Pd at the symmetric Σ7 [-111] tilt grain boundary on the (321) plane in bcc Mo, Mo substitutional site, 1.8 Å off the boundary plane, 1 solute/0.93 nm²
functional: r²SCAN
remark: this method missed its lab check
segregation energy ΔE_seg from a bulk Mo substitutional site (negative if bound): -0.81 eV